DFT results

YSc₂Rh₃Ni₆ (C2/m, #12) by GAM => D(E) averaged from about 0.4 eV below to about 0.4 eV above EF 1.099 states/eV per atom, electron spin polarization in an energy window around EF -47.12 %, maximum local spin moment 0.510 Bohr magnetons, enthalpy of mixing ΔH_mix from the P4/mmm end members ScRhNi₂ and YRhNi₂ 7.796 meV/atom
NbMoAl10 (P312) by GGA-PBEsol => D(E) averaged from about 0.4 eV below to about 0.4 eV above EF 0.428 states/eV per atom, G_VRH 87.00 GPa, isotropic Young's modulus in the Voigt–Reuss–Hill (VRH) scheme 210.1 GPa, elastic tensor component C11 219.4 GPa, elastic tensor component C12 65.72 GPa, elastic tensor component C13 62.60 GPa
Mg₂HfZr₃In₆ (I4mm, #107) by HSE => D(E) averaged from about 0.4 eV below to about 0.4 eV above EF 0.415 states/eV per atom
Mg₂OsRuO₈ (P2, #3) by r2SCAN+rVV10 => D(E) averaged from about 0.4 eV below to about 0.4 eV above EF 0.306 states/eV per atom, electron spin polarization in an energy window around EF -26.67 %, maximum local spin moment 1.415 Bohr magnetons, enthalpy of mixing ΔH_mix from the P2/c end members MgRuO₄ and MgOsO₄ -59.07 meV/atom